Computed values

Within HSE06-D3(BJ)//r2SCAN+rVV10, the reaction Ru(tmm)(CO)3 → Ru(tmm)(CO)2* + CO (Ru(tmm)(CO)3 = tricarbonyl(trimethylenemethane)ruthenium) at a full inhibitor layer of butanethiol (bound by BuSH + OH* → C4H9S* + H2O; 3.3 per nm²) on a-HfO2 (6.7 OH/nm²) (lateral cell area: 1.19 nm²) (remark: not checked against measurements; a structure isn't fully relaxed; from a constrained structure, not a true saddle; one patch of a glass that a learned potential made) is found to have an ETS relative to the separated reactants of 3.31 eV, an Ea from the adsorbed state of 4.01 eV and an ETS(inhibited) − ETS(uninhibited), each at its best site of 2.59 eV.

Within RPBE//r2SCAN+rVV10, the ligand transfer F* + HCOOH → HCOO* + HF, which hands HCOO to a top Al atom (originally bonded to 5 F) on surface site with coordination number 5 on α-AlF3(01-12) (lateral cell area of 1.92 nm²) (remark: not checked against measurements) is found to have a ΔE_ads before reaction (negative if bound) of -1.16 eV, an energy of the separated products relative to the separated reactants of -0.49 eV, a reaction energy from the separated reactants to the adsorbed products, before desorption of -0.82 eV and an E_des of the gaseous product of 0.34 eV.